First-principles data

Within GGA-PBEsol, the Ruddlesden-Popper form of Ca₃Hf₂O₇ ((001) film at 0% biaxial strain, space group Cmc21) (remark: not checked against measurements) is found to have a wavenumber of the lowest-lying optic mode at the Brillouin-zone centre (24-atom cell, no LO–TO splitting) of 76 cm⁻¹ and a frequency of the hardest optical Γ mode in the 24-atom cell with no LO-TO correction of 776 cm⁻¹. Within r2SCAN on r2SCAN+rVV10 geometries, adsorbed atomic O on bare Ir(111) (coverage 0.98 per nm²) is found to have a work function of the adsorbate-covered surface of 5.63 eV. Within DD-PBE0 on HSE06 geometries, N incorporated on the O sublattice paired with a Zn antisite on the Ga site in Ga1 In1 O4 Zn1 [No. 10] (Ga and Zn ordered in rows, charge +3, spin 1/2, on the O site with 1 Ga and 3 In at a mean 2.15 Å, about C1 symmetry, nucleus: In with 5 O at 2.05 to 2.27 Å and 1 N at 2.28 Å, 2.28 Å from the atom with the most spin) is found to have a ¹¹⁵In nuclear quadrupole coupling constant of 149 MHz and an atomic spin population (Voronoi partitioning) of 0.009 electrons. Within transition-state theory on ωB97M-V//r2SCAN+rVV10, Ge2H6 adsorbed on a-Si₃N₄ with an areal density of 4.3 per nm² for NH₂ and 4.3 per nm² for NH (simulation cell cross-section 1.16 nm²) (remark: not checked against measurements; one patch of a glass that a learned potential made; the slab has a lower form) is found to have an Arrhenius Ea for molecular desorption at 250 °C of 0.46 eV, a log10 of the rate coefficient for molecular desorption in s⁻¹ at 150 °C of 10.5, a log10 of the rate coefficient for molecular desorption in s⁻¹ at 250 °C of 11.6, a log10 of the rate coefficient for molecular desorption in s⁻¹ at 350 °C of 12.3 and a log10 of the rate coefficient for molecular desorption in s⁻¹ at 450 °C of 12.8. gaseous TiF3(NMe2) (name: (dimethylamido)trifluorotitanium) was studied in ωB97X-D3(BJ), where its minimum Ti–F distance between central atom and ligand equals 1.762 Å, its longest centre–ligand distance r_max(Ti–F) equals 1.775 Å, its interatomic distance d(Ti-N) equals 1.833 Å, its smallest angle between two Ti–F bonds at the same Ti atom equals 107 deg, its ∠(F–Ti–F)_max equals 113 deg and its smallest F–Ti–N bond angle equals 107 deg. Within optB88-vdW//rev-vdW-DF2, the reaction Si3H8* + Br* → SiH3SiH2SiH2* + HBr* on Si-terminated ZrSi2(021) (axes c < a < b) (remark: not checked against measurements; a pose with a barely broken bond is lower) is found to have a ΔrE for separately adsorbed species of 0.67 eV. a free pair of neutral technetium and gold atoms (lowest-energy spin-unrestricted solution found) was studied in scalar-relativistic r2SCAN, where its net number of unpaired spins at a separation of 0.4 Å equals 4, its net number of unpaired spins at a separation of 0.45 Å equals 4, its net number of unpaired spins at a separation of 0.5 Å equals 2, its net number of unpaired spins at a separation of 0.6 Å equals 2, its net number of unpaired spins at a separation of 0.7 Å equals 2 and its net number of unpaired spins at a separation of 0.8 Å equals 4. Within r2SCAN+rVV10, vacancy-compensated Ba-doped HfO₂ (monoclinic, P21/c) with 3.12% Ba on cation sites and 1.56% vacancies on O sites (polar-phase (111) in-plane lattice, ε∥ = -1%, this phase in its lowest-energy epitaxial orientation, single quasirandom Hf₃₁BaO₆₃ supercell) is found to have an effective coordination of Ba atoms of 5.7, a mean bond length of barium atoms of 2.535 Å, an effective coordination of Hf atoms of 6.2, a mean bond length of hafnium atoms of 2.110 Å, an effective coordination of O atoms of 3.2 and a mean bond length of oxygen atoms of 2.114 Å. the 64° (1̄ 3̄ 5)/(2̄ 0 1) asymmetric grain boundary in MnP-type NiSi was studied in GGA-PBEsol (remark: not checked against measurements), where its γGB equals 1.19 J/m². Within a mean-field microkinetic model on rev-vdW-DF2 (worse than guessing on published processes), two-step thermal ALD of Ru on Ru(101̄5) with a Ru(ethylbenzene)(1,3-CHD) half-cycle followed by the H₂O half-cycle (doses: 10 Pa for 2 s then 100 Pa for 10 s, with 5 s purges, PhEt: ethylbenzene, chd: 1,3-cyclohexadiene) (remark: this model missed its lab check; every site acts as a step edge in the model; the precursor already loosens a ligand as it lands; the model has no sink for the precursor's carbon, so any that stays limits growth; rests on which adsorbates are assumed to crowd each other; the precursor may go on decomposing, so the real window may end far lower; near this end, growth that counts as self-limited may still rise with the dose) is found to have a T_min of the ALD window (scan range 50–400 °C) of 200 °C. Within HSE06 ΔSCF, a Zn atom (bonded to 1 N at 1.93 Å and 3 O at 1.99 to 2.18 Å; bonded to the added N; 2.1 Å into the amorphous InGaZnO4 from the interface) at N on O's site with added H (charge 0; 0.6 Å into the amorphous InGaZnO4 from the interface) in a stack of SiO₂ on InGaZnO₄ (both amorphous, model 2) (remark: atoms' shifts narrowly missed their lab check; one small model of the interface) is found to have a Zn 2p CLS vs. the same atom with the defect absent of 0.00 eV. The reaction [C4H9O3P]H* + MoCl5 → [C4H9O3P]MoCl4* + HCl at a full inhibitor layer of butylphosphonic acid (bound by BuPO3H2 + OH* → PC4H10O3* + H2O; 3.4 per nm²), less one molecule per cell, on a-TiO₂ slab with 4.1 surface OH per nm² (in-plane cell area 1.46 nm², pressure of the gas 10 Pa) was studied in transition-state theory on HSE06-D3(BJ)//r2SCAN+rVV10 (remark: not checked against measurements; from a constrained structure, not a true saddle; one patch of a glass that a learned potential made; the products lie above the transition state; the reference layer relaxed to a lower form; with estimated vibrations), where its log10 of net reaction events per site per second at 250 °C, disregarding competing reactions equals 4.0, its log10 of net reaction events per site per second at 400 °C, disregarding competing reactions equals 3.1 and its log10 of net reaction events per site per second at 550 °C, disregarding competing reactions equals 2.3. an unsupported (011̄2) slab of corundum-type α-Ga₂O₃ (space group R3̄c) containing 8 cation layers (indices for (a, b, c) = (5.0, 5.0, 13.4) Å, 1 HF(ads) per 27 Å² on each side) was studied in one-shot HSE06 on r2SCAN+rVV10 orbitals and geometries (remark: not checked against measurements; sensitive to the arrangement of H), where its ionisation energy change ΔIE from the bare film (bulk band-edge reference, two-face average) equals 1.32 eV. Within r2SCAN+rVV10, the reaction Mg (adatom) + In (top layer) → Mg (top layer) + In (adatom) (an adatom's exchange into the top layer) on clean InP(110) (1.47 nm² cell) (remark: its electronic state is in doubt) is found to have a ΔE_ZPE of activation of -0.01 eV. MoCl₄(ads) on NH-precovered Mo(110) with a NH areal density of 10.7 × 10^14 cm⁻² (cell cross-section 1.12 nm^2) was studied in rev-vdW-DF2 (remark: this method missed its lab check on clean surfaces; the layer rearranges into a higher form than its reference, and a lower one may exist; an adsorbed state may be short-lived; it may split as it lands), where its adsorption energy difference from the bare surface (positive if weaker) equals 3.26 eV. Within r2SCAN+rVV10, the reaction O-Hf(NEtMe)3* + AcOH → O-Hf(NEtMe)2(OAc)* + HNEtMe (co-reactant's ligand exchange; following O-H* + Hf(NEtMe)4 → O-Hf(NEtMe)3* + HNEtMe; the grafted Hf is bonded to one O and one OH of the surface) on α-cristobalite SiO₂(101) terminated by 4.9 non-geminal single silanol groups per nm² (periodic surface cell, 1.63 nm²) (remark: this method missed its lab check on barriers; a higher saddle may lie on the way; the saddle may be that of another motion) is found to have an activation energy with respect to the adsorbed reactant of 0.61 eV and an apparent barrier referenced to separated reactants of -0.27 eV. An O atom (neighbours Ga at 1.84 Å (which has 4 O), Ga at 1.89 Å (3 O), Ga at 2.13 Å (4 O); 2.36 Å from the defect) at an O vacancy holding one H (charge 0; as H on metal; the missing O was bonded to 3 Ga; nearest metals Ga at 1.6 Å, Ga at 1.9 Å, Ga at 2.3 Å, Ga at 3.4 Å and Ga at 3.6 Å) in a-InGaO (In:Ga = 1:5) was studied in HSE06 on r2SCAN geometries (remark: not checked against measurements; a learned potential made the glass; this form is never the stable one in HSE06), where its isotropic component of the ¹⁷O hyperfine tensor equals -44.1 MHz, its smallest-magnitude principal value of the ¹⁷O hyperfine tensor equals -32.1 MHz, its intermediate-magnitude principal component of the oxygen-17 hyperfine interaction equals -33.0 MHz and its largest-magnitude ¹⁷O A-tensor principal component equals -67.3 MHz. Within HSE06-D3//r2SCAN+rVV10, CH4 adsorbed on chlorinated monoclinic HfO2(-111), with 2.3 terminal Cl and 6.9 bridging Cl per nm² (coverage 0.76 per nm², intact) (remark: not checked against measurements) is found to have a binding energy to the surface (negative if bound) of -0.19 eV. a free pair of neutral scandium and hafnium atoms (lowest-energy electronic solution found) was studied in scalar-relativistic r2SCAN, where its energy separation of the two lowest-lying electronic configurations found at an internuclear distance of 1.5 Å equals 0.06 eV, its energy separation of the two lowest-lying electronic configurations found at an internuclear distance of 1.6 Å equals 0.34 eV, its energy separation of the two lowest-lying electronic configurations found at an internuclear distance of 1.8 Å equals 0.02 eV, its energy separation of the two lowest-lying electronic configurations found at an internuclear distance of 2 Å equals 0.30 eV and its energy separation of the two lowest-lying electronic configurations found at an internuclear distance of 2.2 Å equals 0.10 eV. the gas-phase reaction InMe2(OiPr) + NH3 → InMe2(NH2) + iPrOH was studied in transition-state theory on ωB97M(2)//PBE0-D3(BJ) (remark: not checked against measurements; the saddle lies below the separated products; the reactants first form a complex; the barrier from the reactants' complex may be much higher), where its log10 of the pseudo-first-order rate coefficient (s⁻¹) at 200 °C under 100 Pa of the co-reactant equals 4.8, its log10 of the pseudo-first-order rate coefficient (s⁻¹) at 300 °C under 100 Pa of the co-reactant equals 4.3 and its log10 of the pseudo-first-order rate coefficient (s⁻¹) at 400 °C under 100 Pa of the co-reactant equals 4.0. Within r2SCAN+rVV10, the reaction N-AlMe2* + N2H4 → N-AlMe(NHNH2)* + CH4 (co-reactant's ligand exchange; following N-H* + AlMe3 → N-AlMe2* + CH4; the grafted Al is bonded to one N and one NH2 of the surface) on NH₂/H-terminated AlN(101̄0), with one NH₂ per surface Al and one H per surface N (periodic surface cell, 0.93 nm²) (remark: this method missed its lab check on barriers; a higher saddle may lie on the way; the saddle covers only part of the step) is found to have an activation energy with respect to the adsorbed reactant of 2.07 eV, an apparent barrier referenced to separated reactants of 1.51 eV, an Ea,rev (from adsorbed products) of 2.26 eV and an overall activation energy, largest rise from any state to a later one, with desorption included of 2.07 eV. Within PBEsol + Boltzmann transport with a constant relaxation time, Lu1 Zn12 [No. 139] (after r2SCAN structural relaxation) (remark: the same calculation in r2SCAN missed its lab check on Hall coefficients for a constant mean free path; the mean Hall coefficient's sign depends on the scattering that is assumed) is found to have an initial slope dρ_H/dB of the ordinary Hall resistivity for B ∥ a at 295 K (negative if electron-like) of -2.03 ×10⁻¹⁰ m³/C, a normal Hall coefficient at 295 K in a weak magnetic field parallel to c (negative for n-type conduction) of 1.16 ×10⁻¹⁰ m³/C and a direction-averaged ordinary low-field Hall coefficient RH at 295 K (negative for electrons) of -0.968 ×10⁻¹⁰ m³/C. Within HSE06 on r2SCAN+rVV10 geometries, polar orthorhombic ZrO₂ (space group Pca2_1) with 12.5% of the cations replaced by Lu and 12.5% by Nb (stress-free, one SQS (Zr₂₄Lu₄Nb₄O₆₄), homogeneous switching, polar layers become spacers and spacers become polar) (remark: not checked against measurements; may be too low, as this method's own top may lie elsewhere; another path to the same state is lower) is found to have a polarization switching barrier of 26.0 meV per formula unit. Within PBE0-D3(BJ)//ωB97X-D3(BJ), the gas-phase dissociative ionization e⁻ + GaMe3(NHMe2) → GaMe2(NHMe2)⁺ + CH3 + 2 e⁻ (remark: not checked against measurements) is found to have a 0 K thermochemical limit for the reaction of 7.98 eV. 4H-SiC (space group P6₃mc) in which Te replaces 2.08% of the C atoms (1.0×10²¹ cm⁻³) (periodic array of neutral dopants, site beside 4 Si (hexagonal), at the undoped r2SCAN lattice, site symmetry m, no spin-orbit coupling) was studied in r²SCAN (remark: not checked against measurements; another form is close in energy, and other methods may prefer it), where its theoretical in-gap impurity band centroid above the valence band edge equals 1.88 eV, its theoretical lowest energy of the dopant-induced band in the gap, referenced to the top of the valence band equals 1.46 eV, its theoretical upper edge of the dopant-induced band in the gap with respect to the valence-band maximum equals 2.02 eV, its occupancy of the in-gap impurity band equals 100 %, its projection of the in-gap impurity band onto the Te atom equals 6 % and its degree of localisation of the in-gap impurity band on the atoms neighbouring Te equals 24 %. Within ωB97M-V//ωB97X-D3(BJ), gaseous Ti(OiPr)3 (name: triisopropoxotitanium) is found to have a Ti 3d component of the MO emptied upon vertical ionization of 76 %, a Ti 4s component of the MO emptied upon vertical ionization of 17 %, a contribution from outside the free atoms' occupied shells to the orbital emptied by vertical ionisation of 5 % and an RMS radius of the orbital vacated by vertical ionization of 1.2 Å. an isolated pair of neutral Br and Pb atoms (lowest electronic state found, positive if the Pb end is positive) was studied in scalar-relativistic r2SCAN, where its dipole moment at R = 0.8 Å equals -3.27 D, its dipole moment at R = 0.9 Å equals -2.69 D, its dipole moment at R = 1 Å equals -2.41 D, its dipole moment at R = 1.1 Å equals -2.33 D, its dipole moment at R = 1.2 Å equals -2.36 D and its dipole moment at R = 1.3 Å equals -2.42 D. Within optB88-vdW//rev-vdW-DF2, the reaction NH3* + O* → NH2* + OH* on Si-terminated PtSi(011) (axes b < a < c) (remark: not checked against measurements; the surface itself rearranges) is found to have a ΔrE for separately adsorbed species of -0.98 eV. An In atom (bonded to 7 O at 2.12 to 2.40 Å) in a-InGaO (In:Ga = 1:1) (defect-free, melt-quenched sample 4) was studied in r²SCAN (remark: such values missed their lab check, which had only other elements; a learned potential made the glass), where its ¹¹⁵In quadrupolar coupling constant C_Q equals -187 MHz and its ηQ equals 0.52. An O atom (bonded to 2 In and 1 Zn; 2.86 Å from the defect) at interstitial H (charge +1; as a hydroxyl; nearest metals Zn at 2.3 Å, Zn at 2.5 Å, In at 2.5 Å, In at 2.7 Å and In at 2.9 Å) in amorphous In-Ga-Zn oxide (In:Ga:Zn = 5:1:6) was studied in LAK on r2SCAN geometries (remark: such values missed their lab check; a learned potential made the glass), where its ¹⁷O quadrupolar coupling constant C_Q equals 4.28 MHz. Ir(111) under a methylated silica monolayer that faces it with 4 hydroxyl groups per Si8O12 cell (a model of a low-k dielectric) was studied in RPA (remark: not checked against measurements; an idealized interface; sensitive to the k-points), where its adhesion work equals 0.188 J/m². Within r²SCAN, C [No. 227] (constant hydrostatic P = −2 GPa, tension ∥ [111], other σij relaxed, σ and ε referenced to the state under P alone) is found to have a minimum C–C distance at maximum stress among atoms that are neighbors in the unstrained crystal of 1.54 Å and a maximum C-C distance at maximum stress among pairs that are neighbors at zero strain of 1.79 Å.